Computed values

AgSe in Cmcm, orthorhombic, (001) surface plane by DFT-r2SCAN -> surface energy per unit area 0.30 J m-2
Ti5C4N in Cmcm by DFT-r2SCAN -> volume 10.0 Å³/atom
Ca3MgZrO6 in R-3c, rhombohedral, (21-31) surface plane by DFT-r2SCAN -> surface energy per unit area 1.04 J m-2
SbB4As3O16 in P-4, tetragonal by DFT-r2SCAN -> calculated band gap 4.44 eV
ZnInSbTe in Pmn21, orthorhombic, H interstitial (H(i)) by r²SCAN+rVV10 -> binding energy E_b of one inserted H atom -1.81 eV, excess volume of the cell with one added H atom over the pristine cell 23.1 Å3, change in total magnetization of the cell upon insertion of one H atom 0.00 μ_B
Gd2Si2O7 in P-1 by DFT-r2SCAN -> density 5.91 g/cm³, E_hull (compound itself excluded from the hull) -24 meV atom⁻¹, cohesive energy 6.83 eV atom⁻¹ [experiment: density 6 g/cm³ (triclinic)]
Ca2CrRe2O12 in C2/c, monoclinic by DFT-r2SCAN -> area-averaged γ of the equilibrium crystal shape (ECS) 0.29 J m-2, relative area of the most exposed facet family in the Wulff construction 40 %, ECS flatness 1.27, elongation of the equilibrium crystal habit 1.25, sphericity (Wulff construction) 0.88, formation energy of a 5 nm nanoparticle -2.223 eV atom⁻¹
PbSn3Te4 in Pm-3m, cubic by r²SCAN+rVV10 -> shear modulus μ 29 GPa, Young's modulus 72 GPa
Cu6Zn7Al4Se16 in P1, triclinic, (100) surface plane by DFT-r2SCAN -> surface energy per unit area 0.43 J m-2
Ni3Cu in I4/mmm, tetragonal by DFT-r2SCAN -> minimum anti-site pair energy -0.02 eV
(NH4)3NaSn4F12 in P1, triclinic by HSEsol -> E_form -1.60 eV atom⁻¹
LaMnHfTiO6 in P2/c, monoclinic by DFT-r2SCAN (remark: the magnetic order is undecided) -> largest atomic magnetic moment 4.13 μ_B, μ_0M_s 0.00 T, energy by which FM order is favored over the best competing order -8 meV per magnetic atom
ThPaN2 in P4/mmm, tetragonal, (100) surface plane by DFT-r2SCAN -> work function 3.07 eV
KSr2NF2 in P-3m1, trigonal, (0001) surface plane by DFT-r2SCAN -> surface energy per unit area 0.57 J m-2
Li10Mg3Zn7N10 in P-4m2, tetragonal by DFT-r2SCAN -> volume 9.8 Å³/atom
Ti2Ge3As in Amm2, orthorhombic, (001) surface plane by DFT-r2SCAN -> surface energy per unit area 0.62 J m-2